Formula	Space group	Case	Method	Remark	Result
MgCd3O4	No. 221	-	PBEsol	-	bulk elastic modulus 141 GPa
Cu	Fm-3m	neutral Cu interstitial, 27-atom cell, from the pure elements	SevenNet-0 (machine-learned potential)	-	E_f 4.00 eV
TiCuAl4	P4/nmm	-	PET-OMAD-S (machine-learned potential)	without LO-TO splitting	highest optical phonon frequency at Γ 352 cm⁻¹
(010)-oriented TaW2Mo3 surface	No. 35	slab thickness = 9.0 Å	vdW-DF-cx	-	D(E) averaged from about 0.2 eV below to about 0.2 eV above EF 0.825 states/eV per atom
SiGe5N8	No. 6	Sb_Ge (site 5 of 5), 1 out of 10	r2SCAN	-	a 8.055 Å; unit cell dimension b 3.088 Å; c 8.080 Å; mean dopant-site bond length (CN = 4) 2.043 Å; ΔV/V (per-atom volumes) 3.839 %
(11-20)-oriented In4AlP3As2 surface	No. 160	slab thickness = 4.1 Å	PBE	-	CBM depth below vacuum 3.41 eV
CoNiAl2	No. 139	-	PET-OMat-S (machine-learned potential)	-	formation energy -0.61 eV atom⁻¹
ZrOS	P213	(001) surface, 11.4 Å film	PBEsol	-	CBM depth below vacuum 2.86 eV